First-principles data

r2SCAN meta-GGA predicts that PbGe2O6(10-11) [#162] has a valence band maximum below the vacuum level of 7.6 eV.